Simulation summary

When Y4SeTe5 in No. 12 is calculated with DFT (r2SCAN), the shortest center-to-vertex distance in the Se coordination polyhedron is 3.057 Å and the largest Se–ligand distance in the first coordination shell is 3.105 Å.
We ran DFT (r2SCAN) on YGa2AlN4 in No. 12 and found that its atomic volume is 11 A^3/atom.
We ran PET-MAD-S 1.6 (machine-learned potential) on Hf2NbVN4 in No. 2 (P-1 order with 80% unlike pairs) and found that its VRH shear modulus G is 133.6 GPa, its isotropic Young's modulus in the Voigt–Reuss–Hill (VRH) scheme is 339.7 GPa, its maximum phonon frequency at Γ (simulation cell) is 627.5 1/cm, its configurational energy (Cm ordering taken as zero) is -0.669 meV per atom, its Poisson's ratio (Voigt–Reuss–Hill average) is 0.272 and its aggregate compressional wave velocity VP is 6.322 km/s.
When Cu2HgSnS4 in No. 121 is calculated with rev-vdW-DF2 (remark: doubtful: it includes the strain energy of another functional's geometry), the E_form is -0.4 eV atom⁻¹.
When Y8CoAg2 in No. 12 (+1.5% uniaxial strain along [001], other dimensions held) is calculated with DFT (r2SCAN), the calculated Eg is 0.0 eV.
When silicon carbide in No. 156 is calculated with PET-OMat-S (machine-learned potential), the VRH shear modulus G is 172.0 GPa, the isotropic Young's modulus in the Voigt–Reuss–Hill (VRH) scheme is 396.6 GPa, the single-crystal elastic constant C11 is 471.9 GPa, the single-crystal elastic constant C12 is 85.22 GPa, the single-crystal elastic constant C13 is 23.34 GPa and the single-crystal elastic constant C33 is 506.1 GPa. Experimentally, SiC (phase not stated) has a shear modulus of 190 GPa (ceramic). Experimentally, SiC (α, P63mc) has a Young's modulus of 490 GPa (single crystal, whisker, tensile modulus along whisker axis).
When Ag3AuHg2O8 in No. 2 is calculated with DFT (PBEsol), the electron effective mass is 1.22 m0.
We ran DFT (LDA) on AsAlNSb in No. 156 (on the lattice of InAlNSb) and found that its near-Fermi-level density of states (DOS, window half-width ≈ 0.2 eV) is 0.335 states/eV per atom.
We ran DFT (PBEsol) on Ta4Ir in No. 87 and found that its bulk modulus B0 is 244 GPa.
When Mg2SnHgSe4 in No. 12 is calculated with DFT (PBEsol), the atomic volume is 23 A^3/atom.
When FeNiSe in No. 164 (on the lattice of FeNiTe) is calculated with SOGGA (remark: doubtful: a control may not isolate what it is meant to, or may not be quite as described), the magnetocrystalline anisotropy energy (positive for an easy axis) is 0.018 meV per atom and the magnetocrystalline anisotropy constant K (K > 0 for an easy axis) is 0.165 MJ/m³.
We ran M06-HF on Sc4C3 in I-43d and found that its calculated min. direct gap is 5.212 eV.